Computed values

Within ωB97M-V//ωB97X-D3(BJ), the gas-phase dissociation ZrCpF⁺ → ZrCp⁺ + F (remark: not checked against measurements) is found to have an E_diss at 0 K of 6.34 eV. Within rev-vdW-DF2//r2SCAN+rVV10, the reaction MoO2(acac)2 → MoO(acac)2* + O* (MoO2(acac)2 = bis(acetylacetonato)dioxomolybdenum) on bare Mo(110) slab (slab cell with a surface area of 1.54 nm²) (remark: r2SCAN+rVV10 missed its lab check on barriers; a higher saddle may lie on the way; a lower path may exist; an unconfirmed saddle; other bonds change too) is found to have an apparent barrier (transition state vs. separated reactants) of -5.70 eV and a largest on-path barrier, referenced to a local minimum along the path of 0.00 eV. Within r2SCAN + Boltzmann transport with a constant mean free path, pyrite-type RhTe2 (crystal structure from r2SCAN) (remark: this method missed its lab check) is found to have a Hall carrier density at 295 K from the absolute value of the average Hall coefficient of 3.41 ×10²² cm⁻³ and a μH/λ at 295 K (mean free path λ in nm) of 1.23 cm²/Vs. Within rev-vdW-DF2, Rh4 cluster adsorbed on the clean (-111) surface of monoclinic HfO2 (lowest-energy geometry found, no chemical reaction with the support) (remark: the same calculation in r2SCAN+rVV10 missed its lab check; rests on an intact structure that is metastable against reacting with the surface) is found to have an Eb = [n E_adatom/slab − E_cluster/slab − (n − 1) E_slab]/n of 1.16 eV and an adatom detachment energy (one atom, final state an isolated adatom) of 2.27 eV. Within RPBE//rev-vdW-DF2, the surface reaction AlH(CH3O)_ads → AlH_ads + CH3O_ads on Al3Ta(110), Al termination (remark: this method puts whole depositions too far uphill) is found to have a reaction energy with each species adsorbed separately of 0.62 eV. NH_ads + O_ads -> OH_ads + N_ads on t-MoSi2(112) (Si-terminated) was studied in harmonic transition-state theory on rev-vdW-DF2 (remark: this method missed its lab check on barriers; the surface itself rearranges), where its log10 of the reverse reaction rate per site in s⁻¹ at unit coverages and 300 °C equals 7.5. Within ωB97M-V/SMD//B3LYP-D4, the second reaction intermediate of Si-O bond breaking in the wet etching of SiO2 by aqueous HF2⁻ (cluster model SiF3-OSi(OH)2F) (3 further explicit waters, etchant at 1 mol/L, associative path; at this point: adduct) is found to have a Si–O(leaving group) Wiberg bond index of 0.53, an IAO-derived charge of the silicon center of 1.99 e and an intrinsic atomic orbital (IAO) charge of the departing oxygen of -1.04 e. An O atom (bonded to 1 In, 1 Ga and 2 Zn at 1.89 to 2.17 Å) in non-crystalline InGaZnO4 formed by cooling at 270 kelvin per picosecond (undefected host, quenched structure no. 1) was studied in r2SCAN (remark: such values missed their lab check; a learned potential made the glass), where its NQCC C_Q for ¹⁷O equals -2.25 MHz and its EFG asymmetry parameter η equals 0.73. Within r2SCAN, an H atom (neighbours In at 1.79 Å (which has 5 O), Zn at 2.02 Å (4 O); nearest O at 2.32 and 2.55 Å) at an O vacancy holding two H (charge 0; as two H on metals; the missing O was bonded to 1 In, 2 Ga and 1 Zn; nearest metals Zn at 1.9 Å, Ga at 2.0 Å, In at 2.2 Å, Ga at 3.0 Å and Ga at 3.2 Å) in amorphous In-Ga-Zn-O (In:Ga:Zn = 1:2:1) (remark: such values missed their lab check, which had only other elements; a learned potential made the glass; includes a lasting rearrangement of the glass) is found to have a NQCC C_Q for ²H of 0.044 MHz and an EFG asymmetry parameter η of 0.27. Within transition-state theory on rev-vdW-DF2//r2SCAN+rVV10, the reaction O-Hf(C5H5)(OH)2* + H2O → O-Hf(OH)3* + CpH (co-reactant's ligand exchange; following O-H* + HfCp(NMe2)3 → O-Hf(C5H5)(NMe2)2* + HNMe2 and then O-Hf(C5H5)(NMe2)2* + H2O → O-Hf(C5H5)(NMe2)(OH)* + HNMe2 and then O-Hf(C5H5)(NMe2)(OH)* + H2O → O-Hf(C5H5)(OH)2* + HNMe2; the grafted Hf is bonded to one O of the surface) on α-cristobalite SiO2(101) with 4.9 Q3 silanols (single Si-OH) per nm² (lateral cell area of 1.63 nm²) (remark: r2SCAN+rVV10 missed its lab check on barriers; a higher saddle may lie on the way) is found to have a log10 of the reaction rate per free site in s⁻¹ from the gas at 1 Torr and 100 °C of -4.0, a log10 of the reaction rate per free site in s⁻¹ from the gas at 1 Torr and 200 °C of -2.7, a log10 of the reaction rate per free site in s⁻¹ from the gas at 1 Torr and 300 °C of -1.8, a log10 of the reaction rate per free site in s⁻¹ from the gas at 1 Torr and 400 °C of -1.1, a base-10 logarithm of the rate constant (s⁻¹) at 100 °C, with the adsorbed state as the initial state of -1.8 and a base-10 logarithm of the rate constant (s⁻¹) at 200 °C, with the adsorbed state as the initial state of 1.3. the intermediate in the aqueous cleavage of the B-F bond of [B(OH)2F-F]⁻ by water (helped by HF) (3 further explicit waters, etchant at 1 mol/L, dissociative path; at this point: with the bond broken and nothing in its place) was studied in B3LYP-D4/C-PCM, where its B–F(leaving group) distance equals 3.871 Å. The reaction O-H* + MgCp2 → O-Mg(C5H5)* + CpH (first ligand exchange) on Si(100)-(2×1):OH,H (1 OH + 1 H per dimer, all OH on one side of the row) (lateral cell size 1.18 nm²) was studied in r2SCAN+rVV10 (remark: its k-points omit Γ, so the gap may be too wide), where its pre-reaction HOMO level of the slab relative to E_vac equals -4.94 eV, its energy of the slab's lowest unoccupied state relative to the vacuum level before reaction equals -3.39 eV and its vacuum-aligned highest occupied eigenvalue of the slab in the final state without any gas-phase product equals -5.16 eV. Within TASK, an O vacancy with added N near the interface of amorphous HfO2 on amorphous InGaZn4O7 (2.7 Å into the amorphous InGaZn4O7 from interface 1) (remark: one site in one model; a metastable level in HSE06; includes a wider rearrangement of the stack; the same calculation in HSE06 missed its lab check) is found to have a (+2/+1) charge transition level above the a-InGaZn4O7 VBM of 1.12 eV. ZrO2:Sn (12.5 cat%) in the monoclinic P21/c phase (fully relaxed Zr28Sn4O64 supercell, one special quasi-random structure) was studied in r2SCAN (remark: not checked against measurements), where its average high-frequency dielectric constant ε∞ equals 4.80. Within ωB97X-D3(BJ), gaseous SnMe3(acac)⁺ (doublet, cation of: (acetylacetonato)trimethyltin) is found to have a minimum bond angle θ(C–Sn–O) of 77 degrees, a maximum C-Sn-O angle of 165 degrees and a ∠O–Sn–O of 88 degrees. gaseous SiCpH2⁻ (singlet, rearranged, anion of: (cyclopentadienyl)dihydridosilicon) was studied in ωB97X-D3(BJ), where its Hirshfeld atomic charge of Si equals -0.20 e. SiF2 on Si/Ti-terminated Ti5Si3(0001) was studied in detailed balance with unit sticking on optB88-vdW//rev-vdW-DF2 (remark: the same calculation in rev-vdW-DF2 missed its lab check on binding energies; the program warned about an electronic state), where its log10 of the thermal desorption rate constant k_des in s⁻¹ at 200 °C equals -10.0, its log10 of the thermal desorption rate constant k_des in s⁻¹ at 300 °C equals -5.2 and its log10 of the thermal desorption rate constant k_des in s⁻¹ at 400 °C equals -1.9. Within r2SCAN, an ordered alloy formed by replacing 1 out of every 8 Al atoms with Be in AlN in P6_3mc (B4 parent lattice, cell formula Al7BeN8, cell symmetry P3m1, total charge 0, tensile axis [0001], uniaxial stress conditions) is found to have a d_min(Be–N) at peak stress (neighbor pairs of the unstrained lattice) of 1.84 Å, a maximum Be–N bond length at peak stress (bonds as defined in the unstrained crystal) of 2.06 Å, a d_min(Al–N) at peak stress (neighbor pairs of the unstrained lattice) of 1.88 Å and a maximum Al–N bond length at peak stress (bonds as defined in the unstrained crystal) of 2.01 Å. single V atom on unsupported graphene with a six-carbon pore, one hexagon in size, whose 6 pore-edge atoms are substituted by O (at the relaxed adatom position) was studied in r2SCAN+rVV10 (remark: this method missed its lab check), where its distance from the sheet's mid-plane equals 0.00 Å. Within r2SCAN+rVV10//rev-vdW-DF2, CH3CN(a) → CH2CN(a) + H(a) on the Cu(111) facet (remark: the same calculation in rev-vdW-DF2 missed its lab check) is found to have an energy barrier for the surface reaction from the adsorbed initial state of 1.24 eV and an energy of the activated complex relative to the reactant in the gas phase of 0.59 eV. The reaction Ru(chd)(CO)3 → Ru(chd)(CO)3* (between the inhibitors; Ru(chd)(CO)3 = tricarbonyl(1,3-cyclohexadiene)ruthenium) at a full inhibitor layer of trimethoxy(propyl)silane (bound by Si(nPr)(OMe)3 → SiC6H15O3* + ½ H2; 1.9 per nm²) on bare Ru(0001) slab (slab cell with a surface area of 1.57 nm²) was studied in rev-vdW-DF2//r2SCAN+rVV10 (remark: not checked against measurements; the inhibitors move aside, over an unknown barrier), where its ΔE_rxn (separated reactants → adsorbed products) equals -1.52 eV. SF6 on mixed F/NH-terminated β-Si3N4(0001), 6.0 F and 6.0 NH per nm² (undissociated, 0.67 molecules/nm²) was studied in r2SCAN+rVV10, where its net QTAIM charge of the adsorbate equals -0.01 e and its adsorption-induced vacuum level shift equals -0.10 eV. Within ωB97X-D3(BJ), gaseous WOCl4⁻ (doublet, anion of: tetrachlorooxotungsten) is found to have a Hirshfeld atomic charge of W of 0.49 e, a Hirshfeld atomic charge of O of -0.31 e, a q_Hirshfeld per Cl atom of -0.29 e, an unpaired spin population on tungsten from Hirshfeld analysis of 0.81, an unpaired spin population on oxygen from Hirshfeld analysis of -0.03 and a Hirshfeld spin density on each chlorine atom of 0.06. interstitial H atom in the vicinity of the a-HfO2/a-SiO2 interface (depth of 2.3 Å in amorphous SiO2 from interface 2, 1 O neighbor(s) in charge state +1, 1 Si neighbor(s) in charge state -1, EF = E_VBM of a-HfO2, referenced to molecular H2) was studied in r2SCAN (remark: one site in one model; includes a wider rearrangement of the stack; the H stays a proton, with its electrons on the stack's own atoms; not checked against measurements), where its formation energy (q = 0) equals 1.66 eV. Within r2SCAN+rVV10, t-ZrO2:Yb (P42/nmc) with 12.5% Yb on the cation sublattice and 3.12% charge-compensating V_O on the O sublattice (fully relaxed Zr28Yb4O62 supercell, one special quasi-random structure) (remark: not checked against measurements) is found to have a pseudocubic lattice parameter, shortest axis of 5.109 Å, a second-longest pseudocubic lattice parameter of 5.115 Å and a longest cell edge in the pseudocubic setting of 5.154 Å. rock salt-type AlN:Y (33.3% of cations) (fully relaxed Al32Y16N48 supercell, one special quasi-random structure) was studied in PBEsol (remark: the same calculation in r2SCAN+rVV10 missed its lab check), where its energy relative to the wurtzite phase equals 218.7 meV per formula unit. Within ωB97M-V/C-PCM//B3LYP-D4, the aqueous oxidation of the Ge-Si bond of Ge(SiH3)(OH)2-SiH3 (a cluster model of SiGe) by HO2⁻ (3 further explicit waters, etchant at 1 mol/L, a second alternative to the lowest path found, multistep oxidation) (remark: this method missed its lab check; rough, as a constrained structure stands in for a saddle; ωB97M-V's barriers for Ge and SiGe are far above those from measured etch rates) is found to have a ΔG‡ at 25 °C (maximum rise in G from the reactants or any prior minimum) of 19.9 kJ/mol. gaseous GeF2Br (name: bromodifluorogermyl radical) was studied in ωB97M-V//ωB97X-D3(BJ), where its Br 4p contribution to the orbital occupied by the extra electron at the optimized anion geometry equals 36 %, its Ge 4s contribution to the orbital occupied by the extra electron at the optimized anion geometry equals 27 %, its Ge 4p contribution to the orbital occupied by the extra electron at the optimized anion geometry equals 20 %, its F 2p contribution to the orbital occupied by the extra electron at the optimized anion geometry equals 14 % and its r_rms (added-electron orbital, anion at its optimized geometry) equals 2.0 Å. A hydrogen interstitial in NiSi in Pnma was studied in LAK + defect scattering theory (remark: not checked against measurements), where its direction-averaged residual resistivity per atomic percent in the dilute limit equals 0.780 μΩ cm per at.%. The aluminum vacancy in theta-Al2O3 in C2/m (charge -2, spin 1/2, on the Al site with 4 O at a mean 1.77 Å, about Cs symmetry, nucleus: Al with 4 O at 1.75 to 1.77 Å, 4.31 Å from the atom with the most spin, mean of 2 alike) was studied in DD-PBE0 on HSE06 geometries, where its Voronoi spin population of the atom equals 0.000 electrons. an isolated neutral K–Lu atom pair (lowest state identified, atoms colliding head-on, vs. initial relative kinetic energy) was studied in scalar-relativistic PBE0 (remark: not checked against measurements), where its distance of closest approach at 1000 eV equals 0.595 Å and its distance of closest approach at 3000 eV equals 0.4246 Å. polar orthorhombic (Pca21) Hf0.5Zr0.5O2 with Sr on 3.12% of the cation sites and compensating vacancies on 1.56% of the O sites ((001) film at -3% biaxial strain, one quasi-random Zr16Hf15SrO63 cell, single domain, axis 1 the long one and 3 along the polarization as counted from fluorite) was studied in r2SCAN (remark: not checked against measurements; functionals disagree widely), where its effective piezoelectric coefficient d33,f of a clamped film along the film normal equals -1.07 pm/V.